Computed values

corundum (Al2O3), complex of a Mg dopant on an Al site and a Mg dopant on an Al site, charge 0, spin 1, about Ci symmetry, nucleus: O with 4 Al at 1.87 to 2.04 Å, 2.51 Å from the atom with the most spin, mean of 2 alike | DFT-HSE06 | principal ¹⁷O hyperfine value (smallest in size): 3.24 MHz | principal ¹⁷O hyperfine value (middle in size): 3.28 MHz | principal ¹⁷O hyperfine value (largest in size): -31.2 MHz | core-polarization part of the isotropic ¹⁷O hyperfine coupling: 9.53 MHz
monoclinic HfO2, complex of a Sn dopant on a Hf site and a Zr dopant on a Hf site, charge -1, spin 1/2, about C1 symmetry, nucleus: O with 3 Hf at 2.10 to 2.21 Å and 1 Sn at 2.35 Å, 2.35 Å from the atom with the most spin | DFT-HSE06 (remark: this charge is never the stable one) | principal ¹⁷O hyperfine value (smallest in size): -55.0 MHz | principal ¹⁷O hyperfine value (middle in size): -55.2 MHz | principal ¹⁷O hyperfine value (largest in size): -73.5 MHz | core-polarization part of the isotropic ¹⁷O hyperfine coupling: 3.94 MHz